DFT (LDA) gives a bilayer of GaSe-type Ga2SSe (Se-Ga-Ga-S from the bottom) on ZrS2 in AbC BaaB stacking (site letters run upward, cations lowercase and anions uppercase, layers constrained to equal in-plane lattice constants) (remark: not checked against measurements) an energy relative to AbC AccA stacking of 25.37 meV per unit cell, an interlayer spacing between the facing atomic planes of 3.040 Å, an electrostatic potential step (vacuum above minus below) of -195.5 mV, an interlayer shear mode of rigid layers of 10.7 cm-1 and an interlayer breathing mode of rigid layers of 32.5 cm-1.